DFT results

compound & symmetry & system & method & remark & result \\
\hline
Ta4Al2CN & P-3m1, No. 164 & - & DFT-PBEsol & - & elastic stiffness c33 356.5 GPa; elastic stiffness c44 159.8 GPa; Hill-averaged Poisson ratio 0.256; longitudinal wave velocity of the polycrystalline aggregate 5.617 km s⁻¹; polycrystalline shear wave velocity 3.216 km s⁻¹; Debye temperature from elastic wave velocities 443.0 K \\
KThCuS3 & Cmcm, No. 63 & Cu_{S}^0 (5-fold site), 36-atom cell & DFT-PBEsol & - & net μ_spin per cell 1 μB; maximum local spin moment 0.101 μB \\
In2Ga2Al3As7 & Cm & - & mBEEF & - & computed largest energy gap near the Fermi level 1.214 eV; computed highest occupied to lowest unoccupied eigenvalue gap 1.214 eV \\
RhAl4Ge & I41/amd, No. 141 & (1 1 0) face, 8.4 Å film & DFT-r2SCAN & - & average nearest-neighbor distance ⟨dNN⟩ 2.484 Å; height difference between the highest and lowest nuclei in the film 6.547 Å; minimum interatomic distance 2.425 Å \\
TbOCl & P4/nmm, No. 129 & - & DFT-HSE06 & - & maximum local spin moment 5.887 μB \\
CdZn4Se4Te & Imm2 & (010) surface, 8.2 Å film & DFT-HSE06 & - & valence band maximum below the vacuum level 5.53 eV \\
TiTaRuCo5 & Pmm2, No. 25 & V_{Ti}^0, 32-atom cell, from the pure elements & DFT-PBEsol & doubtful: the cells may be in different spin or electronic states, so their differences needn't come from the stated change & ΔEf 4.52 eV \\
MgY3Sc3Se8 & R-3m, No. 166 & C_{i}^0, 30-atom cell & DFT-HSE06 & - & density of states within about 0.4 eV of the Fermi energy 0.243 states/eV per atom \\
double perovskite La2FeCoO6 & R-3, No. 148 & - & DFT-r2SCAN & - & formation energy per atom -2.69 eV per atom \\
Pt4S3Se3Te2 & P1 & - & DFT-PBEsol & - & density of states within about 0.4 eV of the Fermi energy 0.314 states/eV per atom \\
Sc4Hf3TaN8 & R-3m, No. 166 & Zr_{Hf}, 1 in 6 & DFT-r2SCAN & doubtful & substitution energy E_sub 0.04 eV \\
Ti4ZnGa11 & P4mm, No. 99 & Hf_{Ti} (site 2 of 4), 25% Hf & DFT-r2SCAN & - & cell parameter a 3.862 Å; lattice constant c 16.79 Å; doped-site bond distance d_avg, averaged over the 12 nearest neighbours 2.875 Å; relative variation of the volume per atom 2.239 % \\
FeNi6Ge & P4/mmm & Mn substituting for Fe, 1 in 4 & DFT-r2SCAN & - & density of states within about 0.4 eV of the Fermi energy 0.574 states/eV per atom; degree of spin polarisation around EF -41.31 %; net μ_spin per cell 25.61 μB; maximum local spin moment 3.686 μB \\
In4P2AsSb & Cm & S substituting for As (site 2 of 2), 1 in 4 & DFT-PBEsol & - & substitution energy E_sub -0.17 eV \\
Bi3SbGa2Te9 & Cm & - & r2SCAN+rVV10 & - & hole effective mass mh* harmonically averaged over directions 0.378 m_0 \\
ScAl5N6 & P-4m2, No. 115 & - & vdW-DF3-opt2 & - & computed largest energy gap near the Fermi level 2.692 eV; computed highest occupied to lowest unoccupied eigenvalue gap 2.692 eV \\
Hf2VPtSe6Te2 & Pm, No. 6 & - & r2SCAN+D3(BJ) & - & density of states within about 0.4 eV of the Fermi energy 0.331 states/eV per atom; degree of spin polarisation around EF 48.53 %; maximum local spin moment 1.680 μB; mixing enthalpy with respect to Pm HfPtSe3Te and Pm HfVSe3Te 1.884 meV per atom \\
PdCuIn4 & I422, No. 97 & (1 0 0) face, 13.2 Å film & r2SCAN+SOC & doubtful: it includes the strain energy of another functional's geometry & specific surface energy 0.82 J/m^2 \\
Sc5SeS5 & C2/m, No. 12 & - & DFT-PBEsol & without LO-TO splitting & highest optical phonon frequency at Γ 338 cm-1 \\
CdBe2SeS2 & Cc, No. 9 & - & DFT-HSE06 & - & hole effective mass mh* harmonically averaged over directions 0.883 m_0; mixing enthalpy with respect to Cc CdBe2S3 and Cc CdBe2Se3 18.52 meV per atom \\
Cu2Zn3 & Fdd2, No. 43 & (1 0 0) face, 4.3 Å film & BEEF-vdW & doubtful: it includes the strain energy of another functional's geometry & specific surface energy 0.75 J/m^2 \\
FrLiMgTe2 & I-4m2, No. 119 & (1 0 0) face, 6.9 Å film & HISS & doubtful: the cells may differ in a second way, such as a distortion that only some of them made, so their differences needn't come from the stated change & computed Eg 2.13 eV \\
Sr5Cu2O8 & I4/mmm, No. 139 & N_{i}^0, 45-atom cell & PBEsol+SOC & doubtful: the moment doesn't fit the electron count, so bands are partly filled on this k-mesh & net μ_spin per cell 0.784 μB; maximum local spin moment 0.313 μB; highest atom-resolved orbital moment mL in absolute value 0.014 μB \\
Ba3MgAg3 & P-1 & - & DFT-PBEsol & - & density of states within about 0.4 eV of the Fermi energy 0.692 states/eV per atom \\
Y4SeS4 & P-1 & - & DFT-r2SCAN & - & volume per atom 24.4 Å³/atom \\
PtPd4Se8 & R-3m, No. 166 & - & MS0 & - & density of states within about 0.4 eV of the Fermi energy 0.366 states/eV per atom \\
wurtzite ZnSe & - & boron at the zinc position, 1 out of 18 & DFT-r2SCAN & - & cell parameter a 3.988 Å; lattice constant c 6.504 Å; doped-site bond distance d_avg, averaged over the 4 nearest neighbours 2.162 Å; relative variation of the volume per atom -1.561 % \\
Ta4Nb5Rh & P4/mmm, No. 123 & (1 0 1) face, 9.6 Å film & DFT-PBEsol & - & specific surface energy 2.83 J/m^2 \\
InGaAlP3 & Cc, No. 9 & - & DFT-PBEsol & doubtful & effective mass of electrons 0.35 m_0 \\
ordered HgS0.6Se0.4 & C2, No. 5 & (1 0 0) face, 18.9 Å film & DFT-PBEsol & - & specific surface energy 0.32 J/m^2 \\
Ba2CaB2S6 & C2/m, No. 12 & - & SevenNet-l3i5 (machine-learned potential) & - & isotropic shear modulus μ (Hill approximation) 14.07 GPa; Hill Young's modulus EH 37.05 GPa; Hill-averaged Poisson ratio 0.316; longitudinal wave velocity of the polycrystalline aggregate 4.029 km s⁻¹; polycrystalline shear wave velocity 2.090 km s⁻¹; Debye temperature from elastic wave velocities 238.9 K \\
Ti3Ir & Immm, No. 71 & (0 1 0) face, 6.6 Å film & DFT-r2SCAN & - & average nearest-neighbor distance ⟨dNN⟩ 2.595 Å; height difference between the highest and lowest nuclei in the film 4.587 Å; minimum interatomic distance 2.547 Å \\